DFT results

DFT-PBEsol gives LaFeF₆ [Fm3̄m] (biaxially strained by +0.8% in the (110) plane) (remark: without LO-TO splitting) a highest-frequency Γ mode without LO–TO splitting of 586 cm-1.

DD-r2SCANH gives Cd₂SiO₄ [P3̄m1] (at the lattice parameters of Zn₂SiO₄) a calculated Eg of 5.5 eV.

PET-MAD-S 1.6 (machine-learned potential) predicts that GaAlB₂As₄ [Cm] (at the lattice parameters of GaAlB₂P₄) (remark: without LO-TO splitting) has a highest-frequency Γ mode without LO–TO splitting of 744 cm-1.

HISS gives AcAgOSe [P4/nmm] (biaxially strained by +1.5% in the (110) plane) a calculated Eg of 2.3 eV.

DFT-PBEsol predicts that PdGa₂ [I4/mcm] (remark: without LO-TO splitting) has a highest-frequency Γ mode without LO–TO splitting of 252 cm-1.

DFT-PBEsol gives HfTiSb [P4/nmm] a lowest Γ-point phonon frequency excluding acoustic modes (imaginary reported as negative) of 54.32 cm-1, a basal-plane ρe-ph at room temperature of 17.13 μΩ cm, a ρph(300 K) along c of 56.16 μΩ cm, an electron-phonon coupling parameter of 0.258 and a mean free path of electrons at room temperature of 8.224 nm.

PET-MAD-S 1.6 (machine-learned potential) gives Ga₅N₂P₃ [R3m] a c44 of 57.23 GPa, a ν_VRH of 0.257, a Vickers hardness HV from an empirical formula of 9.491 GPa, a longitudinal wave velocity of the polycrystalline aggregate of 6.367 km/s, a polycrystalline transverse sound velocity of 3.643 km/s and a Debye characteristic temperature from elastic data of 473.7 K.

DFT (LDA) predicts that HgBeZn₂S₂Se₂ [P2] (sheared by +3% between the [001] and [010] axes) has a calculated Eg of 0.9 eV.

DFT-HSE06 gives HfCuP [P6̄m2] a lowest Γ-point phonon frequency excluding acoustic modes (imaginary reported as negative) of 110.8 cm-1.

DFT-HSE06 gives Ti₃V₃C₅N [P4/mmm] a heat of formation of -0.9 eV atom⁻¹.

DFT-PBEsol gives LiClF₆ [R3̄] (remark: doubtful) an electron effective mass of 3.48 m_e.

DFT-r2SCAN gives MgHfN₂ [R3̄m] (uniaxial strain ∥ [0001]: -1.5%) an average transverse strain of 0.188 %.

r2SCAN+rVV10 gives LaYCN₂O₂ [P3m1] a cell volume per atom of 15 Å³/atom.

LAK gives In2Ga3As4Sb [I-4m2] (remark: doubtful: it includes the strain energy of another functional's geometry) a heat of formation of -0.4 eV atom⁻¹.

PBEsol+DMFT gives AgRhS2 [R3m] a maximum dynamically screened moment of a d shell in the paramagnetic state of 0.009 μB and a largest instantaneous d-electron local moment of 1.166 μB.

DFT-PBEsol gives In₄AlP₄Sb [R3m] (remark: without LO-TO splitting) a highest-frequency Γ mode without LO–TO splitting of 418 cm-1.

MS-PBEl predicts that Sn2Y2Cu2As3P [Cm] (remark: doubtful: it includes the strain energy of another functional's geometry) has a heat of formation of -0.6 eV atom⁻¹.

N12 predicts that NaTl₂TaO₄ [Cm] has a directional harmonic mean hole mass ⟨1/mh*⟩⁻¹ of 1.415 m_e.

BLYP predicts that LaPbSbO₆ [P312] has a cell volume per atom of 16 Å³/atom.

DFT-r2SCAN gives CsAlSeS [Ama2] (+1% uniaxial strain along [001]) a lowest Γ-point phonon frequency excluding acoustic modes (imaginary reported as negative) of 28.26 cm-1, a mean electronic dielectric constant ε∞ of 3.164 and a long-wavelength index of refraction (isotropic average) of 1.779.

r2SCAN+rVV10 predicts that FeAl [Imma] has a magnetic moment of 1.1 μ_B/atom.

PET-OMat-S (machine-learned potential) predicts that Ba₂NiPt₂ [P3̄m1] has a cell volume per atom of 32 Å³/atom.

DFT-HSE06 predicts that InGa3NSb3 [Cm] has a heat of formation of 0.2 eV atom⁻¹.

DFT-HSE06 gives NaInSnF₆ [P312] (biaxially strained by +0.5% in the (0001) plane) (remark: without LO-TO splitting) a highest-frequency Γ mode without LO–TO splitting of 555 cm-1.

MACE-MPA-0 (machine-learned potential) gives LaCu₂BiO₂Se₂ [P4mm] (biaxially strained by +0.5% in the (100) plane) a lowest Γ-point phonon frequency excluding acoustic modes (imaginary reported as negative) of 21.67 cm-1.

DFT-HSE06 predicts that Sr₂As₂O₂Se₃ [C2/m] has a calculated Eg of 1.4 eV.

AM05 gives Mg4Au4GaHg3 [P-43m] (remark: doubtful) a near-Fermi-level density of states (DOS, window half-width ≈ 0.4 eV) of 0.419 states/eV per atom.

MACE-MPA-0 (machine-learned potential) gives TaNb₅AsBi₅ [Imm2] a lowest Γ-point phonon frequency excluding acoustic modes (imaginary reported as negative) of 22.17 cm-1.

DFT-r2SCAN predicts that ScYTa₂O₈ [P2] has an εs of 22.

DFT-PBEsol gives SiC [P4₂/mnm] a heat of formation of -0.2 eV atom⁻¹. In experiments on SiC (cubic, F-43m), the formation enthalpy is -66.9 kJ/mol, or -0.347 eV/atom (298 K).

CAM-B3LYP predicts that rhombohedral Al₄C₃ has a calculated minimum direct band gap of 6.210 eV.

DFT (LDA) gives Sr₄SbPBr₂ [I4̄m2] (remark: doubtful) an εs of 15.